Computed values

Crystal  Symmetry  Theory  Remark  Result
RbK2Nb3O9  P3m1  r2SCANh  doubtful: it includes the strain energy of another functional's geometry  ΔH_mix relative to KNbO3 (R3m) and RbNbO3 (R3m) 2.446 meV atom⁻¹
ZrRuAg2  P4/mmm  OFR2  doubtful  average v_F 4.863 10⁵ m/s